compound & symmetry & system & functional & ionization potential (IP) [eV] & experiment \\
\hline
ZnO & Pbca & (100) surface, 8.2 Å film & DFT-HSE06 & 6.4 & ZnO (P63mc): ionisation energy 7.3 eV (n-type, photoelectric emission) \\